crystal & symmetry & functional & density of states within about 0.4 eV of the Fermi level [states/eV per atom] \\
\hline
Y2Ni2Ga & Immm & BEEF-vdW & 0.780 \\
monoclinic Mo₃TiS₂Se₆ & Cm, No. 8 & DFT-PBEsol & 0.347 \\